Simulation summary

| crystal | space group | system | theory | remark | κ_L reduction at 300 K [%] | defect-induced thermal resistivity at 300 K [m K/kW] |
|---|---|---|---|---|---|---|
| 4H-SiC | P63mc | Hf on Si's site, 4H polytype, quasi-cubic (k) Si site, neutral, 1e20 defects/cm³, averaged over directions | HSE06 (partly with r²SCAN force constants) + T-matrix and Boltzmann transport | the same calculation in r2SCAN missed its lab check; from a small supercell, whose images affect the defect strongly | 71 | 5.1 |